{"compound": "α-cristobalite SiO₂(101) with a single-silanol density of 4.9 nm⁻²", "system": "band of the Si-O stretch of OH bonded to Si (mixed with the symmetric N-C stretch of CH3 bonded to N; the higher in wavenumber of 2 such; one mode per cell) at the reacting site before the step O-Mo(NMe2)3* → O-MoH(NMe2)2* + MeN=CH2 (earlier: Mo(NMe2)4 binds at O-H and loses NMe2 as HNMe2), 1.6 nm² cell", "method": "GGA-PBEsol", "remark": "not checked against measurements", "IR band intensity per simulation cell (electric field along the surface normal) [km/mol]": 68}
{"compound": "amorphous In-Ga-Zn oxide (In:Ga:Zn = 1:1:2)", "system": "O atom (bonded to 2 In and 1 Zn; to 2 In and 2 Zn without the defect; 1.67 Å from the defect) at interstitial H (charge -1; as a hydroxyl; nearest metals Zn at 2.5 Å, Zn at 2.6 Å, Zn at 2.6 Å, Zn at 2.6 Å and In at 2.7 Å)", "method": "r²SCAN", "remark": "such values missed their lab check; a learned potential made the glass; it may ionize in a larger cell; metals trap two of the electrons, and in HSE06 such forms are almost never as stable as charge +1; includes a lasting rearrangement of the glass", "¹⁷O quadrupolar coupling constant C_Q [MHz]": 2.65, "ηQ": 0.85}
{"compound": "COOH adsorbed on Ru(0001) precovered with 11.8 F per nm²", "system": "1.02 nm² cell", "method": "rev-vdW-DF2", "Bader charge on the adsorbate (net) [e]": -0.06, "work function shift upon adsorption [eV]": 0.15, "harmonic ν_max of the adsorbate [cm⁻¹]": 2951}
{"compound": "BAs (F-43m) with a substitutional carbon concentration of 2.3×10²¹ cm⁻³ (6.25% of the arsenic sublattice)", "system": "periodic array of neutral dopants, at the undoped r2SCAN lattice, no spin-orbit coupling", "method": "HSE06 on r²SCAN geometries", "remark": "not checked against measurements", "EF depth below EV (undoped host in the RBA, same hole density p) [eV]": 0.592, "Fermi-level DOS of the undoped crystal in the rigid-band approximation (RBA) at the same hole density p [per eV per cm³]": 6.4e+21}
{"compound": "single Bi atom adsorbed at an A-type, square-microfaceted step of Cu(111)", "method": "transition-state theory on r²SCAN+rVV10", "remark": "this method missed its lab check on barriers", "hopping rate per path along the step edge, at its foot, at 25 °C [s⁻¹]": 6.9e+07, "hopping rate per path along the step edge, at its foot, at 100 °C [s⁻¹]": 5.2e+08, "hopping rate per path along the step edge, at its foot, at 250 °C [s⁻¹]": 5.2e+09, "hopping rate per path along the step edge, at its foot, at 400 °C [s⁻¹]": 1.9e+10}
{"compound": "amorphous Ga-Zn oxide (Ga:Zn = 5:1)", "system": "O atom (bonded to 3 Ga; to 4 Ga without the defect; 3.52 Å from the defect) at an O vacancy holding two H (charge +2; as one H on metal and a hydroxyl; the missing O was bonded to 3 Ga; nearest metals Ga at 1.6 Å, Ga at 2.6 Å, Ga at 3.0 Å, Ga at 3.3 Å and Ga at 3.3 Å)", "method": "r²SCAN", "remark": "not checked against measurements; a learned potential made the glass; without the cell's charged background, about 0.2 eV higher per unit of positive charge; with the core hole its sign may differ", "initial-state contribution to the O 1s binding energy shift from the average over O atoms in the defect-free film [eV]": 0.23, "O 1s binding energy shift in the initial-state approximation, relative to the same atom without the defect [eV]": -0.06}
{"compound": "Mo₂N", "space_group": "I4₁/amd", "system": "self-supporting film (orientation (100), thickness 0.21 nm), 1 atomic layer", "method": "r²SCAN", "remark": "magnetic here, unlike the bulk, perhaps spuriously", "electronic density of states at the Fermi energy, N(EF) [states/(eV atom)]": 0.909}
{"compound": "hydroxylated monoclinic HfO2(-111), with 2.3 terminal OH, 2.3 bridging OH and 2.3 H2O per nm²", "system": "surface O atom (bonded to H and 2 Hf; 0.6 Å below the adsorbate-free surface's top heavy atom) beside the adsorbed product of the step O-H* + Zr(NMe2)4 → O-Zr(NMe2)3* + HNMe2, coverage 0.76 per nm²", "method": "PBEsol ΔSCF on r²SCAN+rVV10 geometries", "remark": "its lab check passed, but had no case like this; the product may have lower forms", "O 1s core ionization energy (relative to the vacuum level of the surface with no adsorbate, calibrated using one experimental peak) [eV]": 535.85, "oxygen 1s core-electron binding energy shift (ΔCEBE) from the same level in the substrate [eV]": 0.96}
{"compound": "subsurface interstitial F under the Si-terminated IrSi(011) surface", "system": "axes b < a < c, the most weakly bound atom of an adsorbed layer of 5.1 F atoms/nm² (4 per cell), with the others left on the surface, most stable site up to 2.15 Å deep", "method": "rev-vdW-DF2", "remark": "this method missed its lab check on pure metals; a host atom moved far off its site", "relative energy vs. surface F [eV]": 3.69}
{"compound": "Ag diffusion along the Ru(0001)/Ti-terminated TiN(111) coincidence interface", "system": "matched at 16:13 surface cells, rotated by 13.9°, TiN strained by 0.3% and 0.3%", "method": "GGA-PBEsol", "remark": "the same calculation in r2SCAN missed its lab check; an idealized interface", "solute segregation energy from the preferred site in bulk ruthenium (negative for binding) [eV]": -0.79}
{"compound": "the reaction SiHCl3* → SiHCl2* + Cl* on Si-terminated NbSi2(10-12) precovered with 16.3 F per nm²", "system": "1.53 nm² cell", "method": "harmonic transition-state theory on optB88-vdW//rev-vdW-DF2", "remark": "the same calculation in rev-vdW-DF2 missed its lab check on clean surfaces' barriers; the surface itself rearranges; the layer has a lower arrangement that the search missed; the barrier may be too high, as the path starts above the reactants' lowest state; the layer rearranges into a higher form than its reference, and a lower one may exist; may include a further rebuilding of the surface", "log10(kf/s⁻¹) at 200 °C": -35.0, "log10(kf/s⁻¹) at 300 °C": -26.9, "log10(kf/s⁻¹) at 400 °C": -21.2}
{"compound": "bilayer of α-In2Se3-type Ga2Te3 (fourfold side down) in AbBcA BcCaB stacking", "system": "sites lettered from the bottom, anions in capitals", "method": "optB86b-vdW", "remark": "not checked against measurements; rough, as the gap is nearly or fully closed; a layer's own planes slip at some shifts, so it may keep its form only by symmetry", "VB edge position relative to E_vac on the upper side [eV]": -5.236, "E_CBM − E_vac (top side) [eV]": -5.293}
{"compound": "the reaction Al(CH3)3* → Al(CH3)2* + CH3* on Al-terminated γ-TiAl(110) precovered with 17.5 Al per nm²", "system": "1.37 nm² cell", "method": "harmonic transition-state theory on RPBE//rev-vdW-DF2", "remark": "an adsorbed state may be short-lived", "log10(kf/s⁻¹) at 200 °C": 12.8, "log10(kf/s⁻¹) at 300 °C": 12.8, "log10(kf/s⁻¹) at 400 °C": 12.8, "log10(k_rev/s⁻¹) at 300 °C, per site at unit coverages": 9.2}
{"compound": "H₃PO₄-mediated Hf–O bond scission in the HfO₂ model cluster Hf(OH)₃-OHf(OH)₃ in water", "system": "4 further explicit waters, etchant at 1 mol/L, a path on which the metal first binds the new group", "method": "LC-ωPBE-D3(BJ)/SMD//B3LYP-D4", "remark": "this method missed its lab check; includes the metal's uptake of water; the metal may hold too few waters; forms with a further bridge, which can be much lower, were left out", "ΔGRC relative to isolated reactants (T = 25 °C) [kJ mol⁻¹]": -152.3, "Gibbs free energy of the first transition state (Hf-O bond formation) relative to the separated reactants at 25 °C [kJ mol⁻¹]": -109.1, "ΔG of the first intermediate (bond unbroken, new non-aqua ligand on the metal) vs. separated reactants at 25 °C [kJ mol⁻¹]": -166.5, "ΔG of the second intermediate vs. separated reactants (bond intact, new ligand other than H2O on the metal, 25 °C) [kJ mol⁻¹]": -118.8, "Gibbs free energy change from the isolated reactants to transition state 3 (hafnium–oxygen bond scission) at 25 °C [kJ mol⁻¹]": -113.9, "ΔG of the product complex vs. separated reactants (25 °C) [kJ mol⁻¹]": -149.3}
{"compound": "IrAl", "space_group": "Pm-3m", "system": "Y migration by the vacancy mechanism, on Ir's site, paired with a vacancy of Ir", "method": "RPBE on r²SCAN geometries", "remark": "not checked against measurements; may not be converged with the cell's size", "solute–vacancy binding energy (positive = attractive) [eV]": 0.38}
{"compound": "a single Co adatom at a close-packed step of Mo(110)", "method": "transition-state theory on RPBE with r²SCAN+rVV10's prefactor", "remark": "the same calculation in r2SCAN+rVV10 missed its lab check on barriers; functionals disagree on its spin; the prefactor is assumed, and may be tenfold off", "kex,down per path (T = 25 °C) [s⁻¹]": 0.0019, "kex,down per path (T = 100 °C) [s⁻¹]": 2.1, "kex,down per path (T = 250 °C) [s⁻¹]": 6000, "kex,down per path (T = 400 °C) [s⁻¹]": 500000}
{"compound": "SnS-type monolayer of SnGeSe₂ (Ge and Se above, Sn and Se below)", "system": "relaxed from a polar start", "method": "HSE06 on r²SCAN+rVV10 geometries", "remark": "not checked against measurements", "valence-band maximum (VBM) referenced to the upper vacuum level, located 0.78 of the way along Γ→X [eV]": -5.180, "CBM energy at the Y point referenced to the top-surface vacuum level [eV]": -3.594}
{"compound": "clean (110) facet of GaSb", "system": "etch step CH3Cl(g) → CH3 (on 1 Sb) + Cl (on 1 Ga) (CH3Cl breaking its C-Cl bond), 1.58 nm² cell", "method": "r²SCAN+rVV10", "remark": "its k-points omit Γ, so the gap may be too wide", "vacuum-aligned HOMO level of the starting slab [eV]": -5.12, "slab LUMO energy vs. vacuum before the reaction step [eV]": -3.79}
{"compound": "ZrB₂", "space_group": "P6/mmm", "system": "iridium diffusing by the vacancy mechanism, on Zr's site, paired with a vacancy of Zr", "method": "r²SCAN", "remark": "not checked against measurements; may not be converged with the cell's size", "solute–vacancy binding energy (positive = attractive) [eV]": 0.56}
{"compound": "2H-WSe₂", "system": "rhenium dopant on a tungsten site complexed with an interstitial hydrogen atom (Re(W)–Hᵢ), 2H polytype, at the measured lattice, charge 0", "method": "r²SCAN", "average partial charge from Bader analysis of 4 selenium atoms 2.2 Å away from the defect center [e]": -0.47, "average partial charge from Bader analysis of 2 tungsten atoms 2.6 Å away from the defect center [e]": 1.17, "average partial charge from Bader analysis of 2 tungsten atoms 3.4 Å away from the defect center [e]": 1.13, "average partial charge from Bader analysis of 2 selenium atoms 3.4 Å away from the defect center [e]": -0.45, "average partial charge from Bader analysis of 2 selenium atoms 3.5 Å away from the defect center [e]": -0.48, "average partial charge from Bader analysis of 2 tungsten atoms 4.1 Å away from the defect center [e]": 1.08}
{"compound": "wurtzite AlN with Mg on 12.5% of the cation sites and Hf on 12.5% of the cation sites, with the dopants filling adjacent basal planes in turn", "system": "stress-free, Al36Mg6Hf6N48 cell, uniform polarization reversal through the layered hexagonal structure", "method": "r²SCAN+rVV10", "average volume per cation in the transition-state structure [Å³]": 21.36, "c/a ratio in the transition-state geometry": 1.291, "calculated energy gap (at the transition state) [eV]": 3.20}
{"compound": "gaseous Rh(Me-amd)(C2H4)", "system": "name: (N,N'-dimethylacetamidinato)(ethylene)rhodium", "method": "G0W0@ωB97X-D3(BJ)//ωB97X-D3(BJ)", "remark": "not checked against measurements", "IE of occupied level 1, numbered from the top with degenerate levels merged [eV]": 6.9, "IE of occupied level 2, numbered from the top with degenerate levels merged [eV]": 7.9, "IE of occupied level 3, numbered from the top with degenerate levels merged [eV]": 8.0, "IE of occupied level 4, numbered from the top with degenerate levels merged [eV]": 8.7, "IE of occupied level 5, numbered from the top with degenerate levels merged [eV]": 9.7, "IE of occupied level 6, numbered from the top with degenerate levels merged [eV]": 10.7}
{"compound": "4H-SiC", "system": "boron dopant on a carbon site complexed with a boron dopant on a carbon site (B(C)–B(C)), 4H polytype, charge 0, on the C site with 4 Si at 1.89 Å, atom: C with 4 Si at 1.89 to 1.91 Å, 3.2 Å from the defect", "method": "HSE06 ΔSCF on r²SCAN geometries", "remark": "such values missed their lab check", "C 1s XPS chemical shift vs. the equivalent site in the defect-free crystal [eV]": 0.15, "C 1s XPS chemical shift vs. the mean of all carbon sites in the defect-free crystal [eV]": 0.18}
{"compound": "(111) surface of germanium with every outermost atom terminated by a single hydrogen atom", "system": "etch step (*Ge)2GeH2 + H(g) → (*Ge)GeH3 + *Ge• (H• breaking the Ge-Ge back bond; once the site has reacted with 1 H2), 1.25 nm² cell", "method": "r²SCAN+rVV10", "remark": "this method missed its lab check on barriers; for an etchant aimed at that atom, though a free one may go elsewhere; includes the relief of any strain from the step before; no saddle was found; semilocal DFT tends to lower or remove radicals' barriers", "activation energy Ea referenced to the path's starting point [eV]": 0.00}